{"compound": "GaAs (gallium monoarsenide)", "system": "vacancy–Se complex (V_{Ga}–Se_{As}), charge -1, spin 1/2, about Cs symmetry", "method": "HSE06", "remark": "probably depends on the cell's size", "net unpaired spin on all arsenic atoms combined [electrons]": 0.85, "net unpaired spin on all gallium atoms combined [electrons]": 0.14, "net unpaired spin on all selenium atoms combined [electrons]": 0.01}